First-principles data

HSE06 gives Ca on Ga's site next to interstitial F in wurtzite GaN (P63mc) (charge -1, spin 1/2, about C1 symmetry, nucleus: Ca with 1 F at 2.19 Å and 4 N at 2.22 to 2.40 Å, part of the defect, 2.4 Å from the atom with the most spin) (remark: the sign means little, as η is near 1) a quadrupole coupling eQVzz/h of ⁴³Ca of 3.75 MHz and a field-gradient asymmetry η of 0.96.